DFT results

r²SCAN+rVV10 run on Na3OCl (100) on a Ca4Al6O13 (100) substrate finished: work of separation = 1.53 J/m², shortest distance across = 1.74 Å, interface dipole = 1.61 eV
r²SCAN+rVV10 with HSE06 band edges run on GaGeTe (0001)/CaZn2P2 (0001) heterojunction finished: valence offset (film less substrate) = -0.551 eV, conduction offset (film less substrate) = -1.24 eV
r²SCAN+rVV10 with HSE06 band edges run on Ba2ZrO4 (001)/InSb (100) heterojunction finished: valence offset (film less substrate) = -2.79 eV, conduction offset (film less substrate) = 1.73 eV
r²SCAN+rVV10 with HSE06 band edges run on CsGeI3 (11-20)/Lu2O3 (110) heterojunction finished: valence offset (film less substrate) = 2.99 eV, conduction offset (film less substrate) = -1.66 eV
r²SCAN+rVV10 run on P63/mmc TlInS2(0001) on Fd-3m Ge(100) finished: shortest distance across = 2.71 Å, interface dipole = -1.04 eV
r²SCAN with hybrid band edges run on amorphous HfSiO4/GaN (remark: a learned potential made the glass; this method failed a lab check: barrier for electrons) finished: electron barrier = 2.92 eV
r²SCAN+rVV10 run on BaMoO3 (100) on a TiC (100) substrate finished: work of separation = 2.20 J/m², shortest distance across = 2.01 Å, contact potential = -1.20 eV
r²SCAN+rVV10 run on HfGe2 (010) on a rhombohedral MoS2 (0001) substrate finished: shortest distance across = 2.40 Å, interface dipole = -0.918 eV
r²SCAN+rVV10 run on Cu (100) on a Sr2Ge (100) substrate, lattice match 3 (remark: this method failed a lab check: work of separation) finished: work of separation = 1.24 J/m²
r²SCAN+rVV10 run on SrRuO3 (010) on a NdOBr (001) substrate (remark: this method failed a lab check: work of separation) finished: work of separation = 0.676 J/m²
r²SCAN+rVV10 run on NiAl (110)/tetragonal zirconia-type ZrO2 (101) interface finished: spacing = 1.66 Å
r²SCAN+rVV10 with HSE06 band edges run on FeBO3 (0001)/hexagonal BN (0001) heterojunction finished: valence offset (film less substrate) = -2.10 eV, conduction offset (film less substrate) = -3.88 eV
r²SCAN with hybrid band edges run on amorphous Y0.7In0.3O1.5/4H-SiC (remark: a learned potential made the glass; this method failed a lab check: barrier for electrons) finished: electron barrier = -0.593 eV
r²SCAN+rVV10 run on I41/a SrAu2O4(100) on P63mc ZnO(10-10) finished: work of separation = 1.44 J/m², shortest distance across = 1.95 Å, interface dipole = 0.000598 eV
r²SCAN with hybrid band edges run on amorphous Lu2O3/GaN (remark: a learned potential made the glass) finished: hole barrier = 1.10 eV
r²SCAN+rVV10 with HSE06 band edges run on ferroelectric orthorhombic HfO2 (110)/GaAs (110) heterojunction finished: valence offset (film less substrate) = -3.61 eV, conduction offset (film less substrate) = 1.13 eV [expt.: the interface of GaAs with HfO2: valence band offset 2.59 eV (GaAs's edge is the higher, film, HR-XPS core-level); the interface of HfO2 with GaAs: conduction band offset 1.9 eV (in size)]
r²SCAN+rVV10 with HSE06 band edges run on Pt (111)/ZrSiO4 (101) interface finished: electron barrier = 4.11 eV
r²SCAN with hybrid band edges run on amorphous Sc0.9Ti0.1O1.55 on 4H-SiC (remark: a learned potential made the glass; this method failed a lab check: barrier for electrons) finished: electron barrier = 0.515 eV
a dielectric-dependent hybrid with spin–orbit coupling run on SrSnO3/Sr0.5Ca0.5SnO3 grown on PbSnO3(001) (remark: this method failed a lab check: barrier for electrons) finished: electron barrier from the first layer into the second = 0.0855 eV
r²SCAN+rVV10 with HSE06 band edges run on RbHgF3 (100)/hexagonal MoTe2 (0001) heterojunction, lattice match 2 finished: valence offset (film less substrate) = -0.725 eV, conduction offset (film less substrate) = 0.290 eV
r²SCAN+rVV10 run on Pm-3m TaIr3(110) on Cmcm Sr3Sn2O7(100) finished: shortest distance across = 1.84 Å, interface dipole = 2.57 eV
r²SCAN+rVV10 run on PdSe2 (001) on a MoSe2 (0001) substrate finished: work of separation = 0.351 J/m², shortest distance across = 3.37 Å, interface dipole = -0.00490 eV
r²SCAN run on orthorhombic SrS3 (Aea2) finished: calculated band gap = 1.32 eV
r²SCAN+rVV10 with HSE06 band edges run on MoSe2 monolayer/Mo (100) (remark: the sheet didn't stay whole; this method failed a lab check: a barrier's change between two contacts, against spectra) finished: electron barrier = 0.799 eV, hole barrier = 1.01 eV